Computed values

compound & space group & case & functional & remark & result \\
\hline
RbAu & Pm-3m & (110) surface, 8.9 Å film & vdW-DF-C09 & - & CBM depth below vacuum 2.65 eV \\
Al2GaInP4 & Pm & neutral antisite phosphorus on the gallium sublattice (P_Ga), 32 atoms per supercell & LAK & doubtful & calculated width of the largest electronic gap close to EF 0.887 eV \\
hexagonal tantalum heminitride(10-10) surface & P-31m & 13.7 Å thin film & PBEsol & - & surface energy γ 3.18 J/m2 \\
ordered Sn0.25Ge0.625Si0.125 & R3m & neutral antisite germanium on the tin sublattice (Ge_Sn) (next to 4 Ge), 32 atoms per supercell & r²SCAN & - & D(E) averaged from about 0.4 eV below to about 0.4 eV above EF 0.057 states/eV per atom \\